Calculated properties

MACE-MPA-0 (machine-learned potential) run on hafnium palladium silicide (HfPdSi) (space group P21/m) finished: VRH shear modulus G = 87.48 GPa, modulus of elasticity (Hill average) = 225.1 GPa, νH = 0.287, longitudinal sound speed in the polycrystalline material = 5.231 km/s, transverse acoustic velocity vT in polycrystalline form = 2.861 km/s, elastic Debye temperature θD = 375.3 K
TM run on zirconium indium nitride (Zr4InN3) (space group P63/mmc), oxygen at the nitrogen position (site 2 of 2), 1 in 18 (remark: doubtful: it includes the strain energy of another functional's geometry) finished: ΔE_sub = -1.1 eV
HISS run on lanthanum platinum aluminum silicide (LaPtAlSi2) (space group I4mm), (100) surface, 8.7 Å film finished: DOS near EF (about ±0.2 eV) = 0.316 states/eV per atom
HSEsol run on L12 Pd3Ti, lithium at the palladium position, 1 in 24 finished: DOS near EF (about ±0.4 eV) = 0.619 states/eV per atom